DFT results

Compound, Case, Theory, Remark, Result
the reaction Co(CO)3(NO)* → Co(CO)3* + NO* on Si-terminated CoSi2(111) precovered with 8.1 H per nm², 1.12 nm² cell, rev-vdW-DF2, "counts from the reactant's rearranged layer; the top may be too high, as its layer is in a higher form than the reactant's; DFT didn't follow the whole path", "TS Co···N distance (bond cleavage) 2.74 Å; rigid-slab imaginary frequency at the first-order saddle point, given as a positive number 259 cm-1; Bader charge on the adsorbate in the transition state (net) -1.65 e; ZPE difference between transition state and initial state -0.08 eV"
H-covered Ge(001)-2×1 whose top layer is Si, "reaction H* + H* → H2(g) (recombinative desorption) at neighbouring atoms of two dimers in one row (Si-H and Si-H), 2.56 nm² cell", r2SCAN+rVV10, this method missed its lab check on barriers, barrier height 2.35 eV; ΔE‡_rev (adsorbed products) 0.11 eV; effective energy barrier including the desorption step (largest climb from any state to any later state) 2.35 eV